DFT results

compound, symmetry, system, theory, result
ordered Ga0.5Al0.5N, P4/mmm, uniaxial strain ∥ [100]: -1.5%, PET-MAD-S 1.6+D3(BJ) (machine-learned potential), energy relative to the unstrained structure 3.086 meV atom⁻¹; stress along the uniaxial loading direction (positive for tension) -7.699 GPa
D023 Pd3In, -, (100)-plane biaxial strain: -1%, r2SCAN, energy relative to the unstrained structure 2.039 meV atom⁻¹; average in-plane stress (tensile positive) -2.073 GPa
MgZn4SSe4, I-4m2, uniaxial strain ∥ [001]: +2%, vdW-DF3-opt2, energy relative to the unstrained structure 1.117 meV atom⁻¹; stress along the uniaxial loading direction (positive for tension) 0.927 GPa
Cu3VS3Se, R3m, uniaxial strain ∥ [11-20]: +1.5%, AM05+U, energy relative to the unstrained structure 0.700 meV atom⁻¹; stress along the uniaxial loading direction (positive for tension) 0.774 GPa
wurtzite ZnS, P63mc, +2.25% shear strain between [0001] and [11-20], Stillinger-Weber (force field), energy relative to the unstrained structure 0.646 meV atom⁻¹; shear stress τ 0.469 GPa
c-Zr3N4, I-43d, -1% biaxial strain in the (001) plane, Hartree-Fock, energy relative to the unstrained structure 1.993 meV atom⁻¹; average in-plane stress (tensile positive) -3.131 GPa
ordered Cd0.2Zn0.8Se, R3m, (0001)-plane biaxial strain: -0.75%, vdW-DF2, energy relative to the unstrained structure 1.125 meV atom⁻¹; average in-plane stress (tensile positive) -0.677 GPa
Mo2Ag2Cu, I4mm, uniaxial strain ∥ [001]: +1.6%, MACE-MPA-0 (machine-learned potential), energy relative to the unstrained structure 1.381 meV atom⁻¹; stress along the uniaxial loading direction (positive for tension) 1.778 GPa
SrLaAsS, R3m, under +1.8% shear between [11-20] and [0001], r2SCAN, energy relative to the unstrained structure 1.241 meV atom⁻¹; shear stress τ 0.760 GPa
Co2FeAl, Fm-3m, uniaxial strain ∥ [111]: -0.75%, SevenNet-0 (machine-learned potential), energy relative to the unstrained structure 0.497 meV atom⁻¹; stress along the uniaxial loading direction (positive for tension) -1.842 GPa
Pd7In, I4/mmm, "under uniaxial strain of +3% in the [100] direction, other dimensions fixed", PET-MAD-S 1.6 (machine-learned potential), energy relative to the unstrained structure 8.023 meV atom⁻¹; stress along the uniaxial loading direction (positive for tension) 5.430 GPa
wurtzite cadmium sulphide, P63mc, "under uniaxial strain of -2.25% in the [1-100] direction, other dimensions fixed", LDA, energy relative to the unstrained structure 3.569 meV atom⁻¹; stress along the uniaxial loading direction (positive for tension) -2.113 GPa
Zn5S3SeTe, R3m, (10-10)-plane biaxial strain: +1.5%, r2SCAN, energy relative to the unstrained structure 3.776 meV atom⁻¹; average in-plane stress (tensile positive) 1.815 GPa
RbKCaH4, I4mm, +1.8% shear strain between [001] and [100], SevenNet-l3i5 (machine-learned potential), energy relative to the unstrained structure 0.282 meV atom⁻¹; shear stress τ 0.240 GPa
W3MoS3Se5, P3m1, -2% biaxial strain in the (0001) plane, r2SCAN+D3(BJ), energy relative to the unstrained structure 13.31 meV atom⁻¹; average in-plane stress (tensile positive) -5.644 GPa
chalcopyrite zinc germanium phosphide, I-42d, (001)-plane biaxial strain: -1%, PBEsol, energy relative to the unstrained structure 1.689 meV atom⁻¹; average in-plane stress (tensile positive) -1.392 GPa
ordered AlAs0.2Sb0.8, R3m, (0001)-plane biaxial strain: -0.8%, r2SCAN, energy relative to the unstrained structure 1.479 meV atom⁻¹; average in-plane stress (tensile positive) -1.063 GPa
GaAl2N3, I-4m2, uniaxial strain ∥ [001]: -4.5%, PBEsol, energy relative to the unstrained structure 10.45 meV atom⁻¹; stress along the uniaxial loading direction (positive for tension) -6.327 GPa
KIF2, P63/mmc, -3% biaxial strain in the (10-10) plane, PBEsol, energy relative to the unstrained structure 5.255 meV atom⁻¹; average in-plane stress (tensile positive) -0.971 GPa
tetragonal hafnia, -, uniaxial strain ∥ [110]: +2%, r2SCAN, energy relative to the unstrained structure 6.248 meV atom⁻¹; stress along the uniaxial loading direction (positive for tension) 9.017 GPa
Ta2W4Mo, R-3m, +1.6% uniaxial strain along [0001], EAM (force field), energy relative to the unstrained structure 4.038 meV atom⁻¹; stress along the uniaxial loading direction (positive for tension) 4.872 GPa
IGZO, R3m, (10-10)-plane biaxial strain: -0.5%, PET-OMAD-S+D3(BJ) (machine-learned potential), energy relative to the unstrained structure 0.418 meV atom⁻¹; average in-plane stress (tensile positive) -1.177 GPa
cadmium metastannate, P21/m, uniaxial strain ∥ [010]: -1.5%, r2SCAN-L, energy relative to the unstrained structure 2.000 meV atom⁻¹; stress along the uniaxial loading direction (positive for tension) -2.595 GPa
LiNbO3-type ZnSnO3, R3c, +2% biaxial strain in the (11-20) plane, PBEsol, energy relative to the unstrained structure 7.657 meV atom⁻¹; average in-plane stress (tensile positive) 5.296 GPa